Computed values

crystal & space group & method & formation energy [eV per atom] \\
\hline
ScPtCu & P4/nmm, No. 129 & r2SCAN meta-GGA & -0.84 \\